First-principles data

Within r2SCAN+rVV10, a top Al atom (originally bonded to 3 O) carrying 3 acac (the surface has 3 H on its O atoms) on bare alpha-Al2O3(0001) (surface unit cell of 1.37 nm²) (remark: a state may be metastable; crowded by its periodic images) is found to have a q_Bader(Al) of 2.61 e, a summed ligand Bader charge of -2.68 e, an outward movement of the Al atom of 1.11 angstrom, a shortest aluminum–surface bond length of 1.78 angstrom and a remaining surface coordination of the Al atom, ligands excluded of 3.

Within r2SCAN+rVV10, a top Al atom (originally bonded to 5 F) carrying 3 acac (the surface has 3 F fewer) on amorphous-state AlF3 (surface unit cell of 1.39 nm²) (remark: a state may be metastable; crowded by its periodic images; one site of one small amorphous model) is found to have a q_Bader(Al) of 2.63 e, a summed ligand Bader charge of -2.52 e, an outward movement of the Al atom of 0.35 angstrom, a shortest aluminum–surface bond length of 1.81 angstrom and a remaining surface coordination of the Al atom, ligands excluded of 2.